CoRh4Al5 (space group P4/mmm, No. 123) by DFT (r2SCAN) -> density of states at the Fermi level 0.21 per eV per atom
YbMg2Bi2 (space group P-3m1, No. 164) by r2SCAN+rVV10 -> absorptance averaged over the solar spectrum in the opaque limit 63 %, luminous transmittance T_lum for a 10 nm thin film 44 %, hyperbolic bandwidth 0.00 eV, mean ε2 over 800–2500 nm (interband only, no Drude term) 4.6
MoCo2Ir (space group Cmcm, No. 63) by DFT (r2SCAN) -> elastic shear modulus 137 GPa, Young's modulus 351 GPa, Poisson's ratio 0.28, density 13.4 g/cm^3, bulk modulus B 266 GPa, universal anisotropy 0.17
Au2TeS (space group Cm, No. 8) by r2SCAN+rVV10 -> K_0 31 GPa
CaBiRuO6 (space group P-31c, No. 163) by DFT (r2SCAN) -> minimum ruthenium–oxygen bond distance d_min 1.94 Å, minimum bismuth–oxygen bond distance d_min 2.13 Å, minimum calcium–oxygen bond distance d_min 2.39 Å
Y2SnSe (space group R-3m) by r2SCAN+rVV10 -> electric field gradient (EFG) V_zz at yttrium nuclei 0.77 ×10²¹ V/m², Y-site field-gradient asymmetry parameter 0.00, electric field gradient (EFG) V_zz at tin nuclei -2.79 ×10²¹ V/m², Sn-site field-gradient asymmetry parameter 0.00, electric field gradient (EFG) V_zz at selenium nuclei -4.42 ×10²¹ V/m², Se-site field-gradient asymmetry parameter 0.00
Cs2InVI6 (space group C2/m, No. 12) by r2SCAN+U+rVV10 -> energy above hull (E_hull) 107 meV atom⁻¹, density 4.67 g/cm^3, E_form (SOC) -1.036 eV atom⁻¹
Zr2Pd2AlSb (space group I-42d, No. 122) by DFT (r2SCAN) -> mean atomic volume 20.6 Å³ per atom
La8RuRhIr2 (space group P2/m, No. 10) by DFT (r2SCAN) -> mean atomic volume 33.0 Å³ per atom
ZrWAl (space group Imma, No. 74) by DFT (r2SCAN) -> elastic shear modulus 88.0 GPa, Young's modulus 224 GPa, Poisson's ratio 0.28, density 9.31 g/cm^3, bulk modulus B 167 GPa, universal anisotropy 0.16
FePd7 (space group Fm-3m) by DFT (r2SCAN) (remark: metallic, and in good metals electrons carry most of the heat) -> ratio of bulk modulus to shear modulus 3.02, longitudinal sound velocity 4.87 km s⁻¹, transverse sound velocity 2.34 km s⁻¹, average sound speed v_avg 2.63 km s⁻¹, Debye temperature (Θ_D) 319 K, minimum phonon thermal conductivity 0.89 W/m·K
Sr4BiO(PO4)3 (space group P2_1/m, No. 11) by DFT (r2SCAN) -> electric field gradient (EFG) V_zz at bismuth nuclei -106 ×10²¹ V/m², Bi-site field-gradient asymmetry parameter 0.00, absolute value of the nuclear quadrupole coupling constant of bismuth 1077 MHz, highest nuclear quadrupole resonance frequency of bismuth 180 MHz
CdFe2I8 (space group C2/m) by hybrid DFT (HSE06) -> magnitude of the largest Fe magnetic moment within atomic spheres 3.86 μ_B, magnitude of the largest I magnetic moment within atomic spheres 0.15 μ_B
Tl2MgTe2 (space group Ibam, No. 72) by r2SCAN+rVV10 shifted to the HSE06 gap -> refractive index along the a axis at 589 nm 3.97, refractive index along the b axis at 589 nm 4.08, n_c(589 nm) 3.66
NiRhCu2 (space group C2/m, No. 12) by DFT (r2SCAN) -> magnetization M 0.21 μB/atom
FeAsO (space group P2_1/c, No. 14) by DFT (r2SCAN) -> E_f -0.58 eV atom⁻¹